DFT results

Compound; Symmetry; Case; Method; Remark; Result
LiNbO3-type magnesium titanate; -; Mo(Ti), 1 in 8; PBE0; -; "theoretical gap between filled and empty levels 2.485 eV; net spin moment of the cell 2 μB; largest spin moment on one atom 1.628 μB"
CoPbO6At; P312, #149; -; DFT-HSE06; -; theoretical gap between filled and empty levels 1.232 eV
Cu2CdGeTe4; I-42m, #121; -; DFT-HSE06; -; theoretical gap between filled and empty levels 0.684 eV
ordered Sn0.125Ge0.625Si0.25; Pmm2, #25; In(Sn), 1 in 4; GFN1-xTB (tight binding); -; theoretical gap between filled and empty levels 0.000 eV
Hg3ZnSe2Te2; Pm; I substituting for Te (next to 4 Hg), 1 in 8; DFT-HSE06; -; theoretical gap between filled and empty levels 0.000 eV
GeF2 (germanium difluoride); P2_12_12_1, #19; Bi(Ge), 1 in 8; DSH; -; "theoretical gap between filled and empty levels 3.297 eV; net spin moment of the cell 1 μB; largest spin moment on one atom 0.281 μB"
Ga4As3Bi; C2, #5; Te(As) (site 1 of 2), 1 in 18; DFT-HSE06; -; theoretical gap between filled and empty levels 0.000 eV
Pb2Sn2S3Se; P4mm, #99; neutral S(Se), 32-atom cell; DFT-r2SCAN; -; theoretical gap between filled and empty levels 0.591 eV
InGeTe3; P-31m, #162; Bi(Te), 5.56% Bi; r2SCAN+D3(BJ); -; theoretical gap between filled and empty levels 0.000 eV
Cu2HgSnSSe3; Cm, #8; Ge(Sn), 1 in 4; DFT-r2SCAN; -; theoretical gap between filled and empty levels 0.000 eV
ordered InTe0.5Se0.5; P-3m1, #164; neutral Xe(i), 32-atom cell; rev-vdW-DF2; -; theoretical gap between filled and empty levels 0.077 eV
HfSnO4; Pmmm, #47; neutral V(Sn) (site 2 of 2), 24-atom cell; DD-RSH-CAM; -; "theoretical gap between filled and empty levels 0.772 eV; net spin moment of the cell 4 μB; largest spin moment on one atom 0.706 μB"
chalcopyrite zinc silicon arsenide; I-42d, #122; Sb(Zn), 1 in 16; SOGGA; -; theoretical gap between filled and empty levels 0.000 eV
Fr3LuF6; I4/m, #87; neutral V(F) (6-fold site), 30-atom cell; DFT-HSE06; -; theoretical gap between filled and empty levels 0.000 eV
Pb5Sn2Se7; P-1, #2; neutral V(Se) (next to 5 Pb and 1 Sn), 28-atom cell; optB88-vdW; -; theoretical gap between filled and empty levels 0.105 eV
BaAg2TiF8; P2/m; neutral F vacancy (1-fold site), 36-atom cell; HISS; -; "theoretical gap between filled and empty levels 2.877 eV; net spin moment of the cell 1 μB; largest spin moment on one atom 0.782 μB"
Cd2Sn2AsSb3; C2, #5; Bi(Cd), 1 in 8; DFT-r2SCAN; -; theoretical gap between filled and empty levels 0.000 eV
Ga7AlN6P2; Pm, #6; -; r2SCAN+rVV10; -; theoretical gap between filled and empty levels 0.000 eV
AgC4N3 (silver tricyanomethanide); Ima2, #46; Pd(Ag), 1 in 4; LC-ωPBE; -; "theoretical gap between filled and empty levels 7.982 eV; net spin moment of the cell 1 μB; largest spin moment on one atom 0.660 μB"
Ca2CdSbBi; Cmc2_1, #36; neutral V(Cd), 30-atom cell; GAM; -; theoretical gap between filled and empty levels 0.000 eV
K3MnH5; I4/mcm; neutral Mn interstitial, 36-atom cell; AM05; not the ground state; theoretical gap between filled and empty levels 0.040 eV
In3GaAs3Sb; Pm; Cd substituting for In (next to 2 As and 2 Sb), 1 in 12; DFT-r2SCAN; -; theoretical gap between filled and empty levels 0.000 eV
Ag2CuPTe4; I-4, #82; -; r2SCAN+rVV10; -; theoretical gap between filled and empty levels 0.043 eV
Cu2HgSiS2Te2; C2; Br substituting for S, 1 in 8; PBEsol+D3(BJ); -; theoretical gap between filled and empty levels 0.000 eV
Pb8S3SeTe4; R-3m, #166; neutral V(Te) (site 2 of 2), 32-atom cell; AM05; -; theoretical gap between filled and empty levels 0.039 eV
Hf3ZrO8; C2/m; neutral Hf vacancy (site 2 of 2), 36-atom cell; DD-RSH-CAM; -; "theoretical gap between filled and empty levels 4.089 eV; net spin moment of the cell 4 μB; largest spin moment on one atom 0.891 μB"
HfTi2Zn3; P4/mmm, #123; -; DFT-HSE06; -; theoretical gap between filled and empty levels 0.000 eV
rocksalt indium nitride; -; Pt(In), 1 in 16; BLYP; doubtful: a missing or small moment may come from starting with too little spin, or none; theoretical gap between filled and empty levels 0.000 eV
stannite Cu2HgGeS4; I-42m, #121; P(Hg), 1 in 4; r2SCANh; doubtful: the run may have ended in a false, metastable or unconverged electronic or spin state; "theoretical gap between filled and empty levels 0.000 eV; net spin moment of the cell 0.500 μB; largest spin moment on one atom 0.176 μB"
NaHgPO4; Cmcm, #63; -; optB88-vdW; -; theoretical gap between filled and empty levels 1.745 eV
epsilon-indium monoselenide; P-6m2, #187; Sn(Se) (site 1 of 2), 1 in 16; r2SCAN+D3(BJ); doubtful: the moment doesn't fit the electron count, so bands are partly filled on this k-mesh; theoretical gap between filled and empty levels 0.000 eV
ordered InAs0.5Sb0.5; Pm, #6; -; DFT-HSE06; -; theoretical gap between filled and empty levels 0.053 eV